1. YMn6GaGe5 (yttrium manganese gallium germanide) (space group P-6m2), transition: Néel: r2SCAN disordered spins Néel temperature in the mean-field approximation from disordered local moments 654 K
2. Cu2Ni2MnF10 (space group P21/c), transition: Néel: r2SCAN disordered spins Néel temperature in the mean-field approximation from disordered local moments 210 K
3. BaFe2O4 (space group Ama2), transition: Néel: r2SCAN disordered spins, mean field Néel temperature in the mean-field approximation from disordered local moments 1736 K
4. MgMn6In2Ga2Sn2 (space group P6/mmm), transition: Néel: r2SCAN disordered spins Néel temperature in the mean-field approximation from disordered local moments 648 K